Simulation summary

Task: estimate the r2SCAN+rVV10 result for a surface Ti atom (bonded to 8 Si, and to N of the adsorbate; 0.2 Å above the adsorbate-free surface's top heavy atom; one of 3 alike) beside reacted Ta(NMe2)5 (split into C8H24N4Ta (on Si and Ti) and C2H6N (on Ti)) on clean (001) face of TiSi₂ in the C54 structure (surface concentration Γ = 0.64 nm⁻²) (remark: the thin slab distorts; the surface is metastable, as it has a lower form; other products may be lower).
Answer: shortest bond length Ti-Si 2.63 Å, longest bond length Ti-Si 2.87 Å and bond length Ti-N (to the adsorbate) 1.99 Å